Calculations on a Si atom (bonded to 1 H at 1.47 Å, 2 Si at 2.34 to 2.35 Å and 1 Ge at 2.39 Å; bonded to the added H; 1.5 Å into the Si0.75Ge0.25 from the Si0.75Ge0.25/SiO2 interface at the channel's upper face) at a Si vacancy with added 4 H (charge 0; 3.0 Å into the Si0.75Ge0.25 from the Si0.75Ge0.25/SiO2 interface at the channel's upper face) in a stack of HfO2/SiO2 on Si0.75Ge0.25(001) strained to Si with HSE06 ΔSCF (remark: atoms' shifts narrowly missed their lab check; one small model of the interface; the alloy is an ordered stand-in; the frozen core made Si's shifts 12% too large in test molecules) yield a Si 2p binding energy minus its average over interior sites of the Si0.75Ge0.25 without the defect of -0.13 eV.

With r2SCAN ΔSCF on HSE06 geometries, we obtain for a Si atom (bonded to 1 F at 1.59 Å, 1 O at 1.64 Å and 2 Si at 2.34 Å; bonded to the added F; 0.5 Å into the Si from the Si/SiO2 interface at the channel's upper face) at a Si dangling bond (backed by two Si and one O) with added F (charge 0; 0.2 Å into the amorphous SiO2 from the Si/SiO2 interface at the channel's upper face) in a stack of Si(001)/nitrided SiO2/HfO2 stack (remark: atoms' shifts narrowly missed their lab check; one small model of the interface; the frozen core made Si's shifts 12% too large in test molecules) an EB(Si 2p, with defect) − EB(Si 2p, same atom without defect) of 0.86 eV.

With PBEsol ΔSCF on HSE06 geometries, we obtain for a Si atom (bonded to 3 O at 1.60 to 1.65 Å and 1 Cl at 2.01 Å; bonded to the added Cl; 4.6 Å into the amorphous SiO2 from the interface at the Si face (0001) of 4H-SiC) at a Si dangling bond (backed by three O) with added Cl (charge 0; 5.0 Å into the amorphous SiO2 from the interface at the Si face (0001) of 4H-SiC) in a stack of SiO2/4H-SiC structure with polar interfaces (remark: atoms' shifts narrowly missed their lab check; one small model of the interface; the frozen core made Si's shifts 12% too large in test molecules; includes this model's interface dipole) a Si 2p XPS chemical shift from the mean binding energy in the defect-free 4H-SiC interior of 2.34 eV, a silicon 2p chemical shift excluding final-state screening, referred to the average photoemission line inside the defect-free SiC (4H polytype) of 0.97 eV and a screening term in ΔEB(Si 2p), with the mean line inside the defect-free 4H-SiC taken as zero of 1.37 eV.

With r2SCAN ΔSCF on HSE06 geometries, we obtain for a Si atom (bonded to 1 H at 1.47 Å and 3 O at 1.60 to 1.64 Å; bonded to the added H; 1.3 Å into the amorphous SiO2 from the interface) at an O vacancy with added 2 H (charge 0; 0.6 Å into the amorphous HfO2 from the interface) in a stack of a-HfO2/a-SiO2 stack (remark: atoms' shifts narrowly missed their lab check; one small model of the interface; includes a wider rearrangement of the stack; the frozen core made Si's shifts 12% too large in test molecules) an EB(Si 2p, with defect) − EB(Si 2p, same atom without defect) of 0.08 eV.

With r2SCAN ΔSCF on HSE06 geometries, we obtain for a Si atom (bonded to 4 O at 1.61 to 1.62 Å; bonded to the added O; 3.4 Å into the amorphous SiO2 from the interface) at interstitial O (charge -1; spin moment 1 μB; 4.1 Å into the amorphous SiO2 from the interface) in a stack of SiO2 on Si(001) under 1.5% biaxial compression (remark: atoms' shifts narrowly missed their lab check; one small model of the interface; the mean of any spin-split line; includes a wider rearrangement of the stack; atoms move off their sites; a lower structure may be missing; the frozen core made Si's shifts 12% too large in test molecules; not converged with the cell's size) an EB(Si 2p, with defect) − EB(Si 2p, same atom without defect) of -0.40 eV.

With r2SCAN ΔSCF on HSE06 geometries, we obtain for a Si atom (bonded to 1 H at 1.48 Å, 2 O at 1.64 to 1.65 Å and 1 Si at 2.31 Å; bonded to the added H; 0.2 Å into the Si0.75Ge0.25 from the interface) at interstitial H (charge 0; spin moment 1 μB; 0.6 Å into the amorphous SiO2 from the interface) in a stack of SiO2/Si0.75Ge0.25(001) strained to Si (remark: atoms' shifts narrowly missed their lab check; one small model of the interface; the alloy is an ordered stand-in; the mean of any spin-split line; includes a wider rearrangement of the stack; the frozen core made Si's shifts 12% too large in test molecules) an EB(Si 2p, with defect) − EB(Si 2p, same atom without defect) of -0.26 eV.

With PBEsol ΔSCF on r2SCAN geometries, we obtain for Si on C's site next to interstitial F in 4H-SiC (P63mc) (4H polytype, charge +1, on the C site with 4 Si at 1.89 Å, atom: Si with 1 F at 1.64 Å and 3 Si at 2.11 to 2.16 Å, part of the defect) (remark: such values missed their lab check; the frozen core may make Si's shifts 10 to 20% too large) a Si 2p core-level shift with respect to the site-averaged pristine bulk value of -0.87 eV.

Calculations on Se at a substitutional site paired with Pt at a substitutional site in diamond cubic Si (Fd-3m, #227) (charge +2, atom: Si with 3 Si at 2.33 to 2.35 Å and 1 Se at 2.46 Å, 2.5 Å from the defect) with r2SCAN ΔSCF (remark: such values missed their lab check; one k-point can split like atoms by about 0.3 eV; the frozen core may make Si's shifts 10 to 20% too large) yield a Si 2p core-level shift relative to the perfect crystal of 1.28 eV, a Si 2p initial-state CLS vs. defect-free bulk of 1.33 eV and a screening contribution to the Si 2p binding-energy shift with respect to the pristine crystal of -0.05 eV.

With PBEsol ΔSCF on HSE06 geometries, we obtain for a Si atom (bonded to 4 O at 1.58 to 1.69 Å; 3.2 Å from the defect's centre; 1.0 Å into the amorphous SiO2 from the interface) at an O vacancy with added Cl (charge +3; 0.5 Å into the amorphous SiO2 from the interface) in a stack of orthorhombic Hf0.5Zr0.5O2(100) on amorphous SiO2 (remark: atoms' shifts narrowly missed their lab check; one small model of the interface; the alloy is an ordered stand-in; the frozen core made Si's shifts 12% too large in test molecules) a core-level shift (CLS) of Si 2p from its mean binding energy inside the pristine (defect-free) amorphous SiO2 of 0.92 eV, a ΔE_init(Si 2p) relative to the mean binding energy inside defect-free a-SiO2 of 1.44 eV and a total minus initial-state Si 2p BE shift, both measured from the mean line inside the amorphous SiO2 with the defect absent of -0.52 eV.